Calculated properties

[DFT-r2SCAN] Hf6PtSe2 (P-62m), (10-10) surface, 12.8 Å film: surface energy γ = 1.21 J/m^2